Formula & Symmetry & System & Theory & Remark & Smallest-magnitude principal value of the ²⁹Si hyperfine tensor [MHz] & ²⁹Si hyperfine parameter A$_{2}$ (principal values ordered by magnitude) [MHz] & Silicon-29 hyperfine interaction along the principal axis of strongest coupling [MHz] \\
\hline
diamond cubic Si & Fd-3m & Au on Si's site, charge 0, spin 1/2, about C1 symmetry, nucleus: Si with 3 Si at 2.33 to 2.38 Å and 1 Au at 2.44 Å, 3.97 Å from the atom with the most spin & HSE06 hybrid DFT & not the lowest state that a search found; the ground state is unsure; the isotropic part lacks core polarization & -52.7 & -54.2 & -119 \\